DFT results

cubic ScZr3Cd4 in Im-3m, No. 229; PBE, from the Fermi surface; mean plasma frequency 2.66 eV
tetragonal Ti3PdN in I4/mcm, No. 140; r²SCAN+rVV10, from the Fermi surface; mean plasma frequency 2.48 eV